r2SCAN gives the (001) face of SrCa15 in P4/mmm (2 Ca termination above 2 Ca, 2 Ca, 2 Ca, 2 Ca, 2 Ca and 2 Ca and, on the other side, SrCa termination above 2 Ca) a mean E_surf of 0.45 J/m2 and a mean surface stress (fxx + fyy)/2 (tension positive) of 0.2 N/m.
r2SCAN+U predicts that the (110) face of TiTaO4 in I41md (2 O termination above TiTa, from the bulk band edges) has an ionisation energy of 5.5 eV.
r2SCAN+rVV10 gives a randomly mixed alloy of Sc2Te2.25Se0.75 in Fddd a ΔE_mix of 15.4 meV/atom, a mixing enthalpy interaction parameter of 0.137 eV per shared site, a D_calc of 5.14 g/cc and a (V − V_Vegard)/V_Vegard of 0.2 %.
r2SCAN with HSE06 band edges gives a Ti_Ta center in Cu6TaNbSe8 in F-43m (remark: further charges may be stable) a number of unpaired spins in charge state 0 of 1 and a number of unpaired spins in charge state -1 of 0.00.
HSE06 predicts that the (001) surface of C14H12CdN8S2 in P-1 (ending in H over N, from the bulk band edges) has an electron affinity χ of 3.4 eV.
HSE06 gives the (001) face of SrV2O5 in Pmmn (2 O termination above Sr, from the bulk band edges) an ionisation energy of 5.5 eV.
r2SCAN predicts that the (20-1) face of Gd2AlGe2 in C2/c (Gd termination above Ge) has a magnetization integrated within the sphere around each topmost Gd atom of 7.19 μ_B.
r2SCAN with HSE06 band edges gives Cl on O's site in Rb2Bi2(SeO3)3F2 in Cm (site 4b at 0.31 0.22 0.04) (remark: further charges may be stable) a number of unpaired spins in charge state +1 of 0.00, a number of unpaired spins in charge state 0 of 1 and a number of unpaired spins in charge state -1 of 0.00.
r2SCAN predicts that a V_B^{×} center in MoCoB in Pnma (B-rich growth conditions) has a defect formation energy of 2.9 eV.
HSE06 gives Mg on In's site in CdIn4As4Se in R3m (site 3a at 0 0 0.6) a (0/1-) thermodynamic transition level above the valence band edge of 0.04 eV and a (0/1-) thermodynamic transition level below the conduction band edge of 0.39 eV.
r2SCAN predicts that the (110) face of CaReO4Cl·2H2O in Cmcm (O termination above Cl) has a specific surface energy of 0.4 J/m2.
r2SCAN gives the (110) face of perovskite-type LaRh3B (2 Rh termination above LaRhB and, on the other side, LaRhB termination above 2 Rh) a mean E_surf of 1.92 J/m2 and a mean surface stress (fxx + fyy)/2 (tension positive) of 1.4 N/m.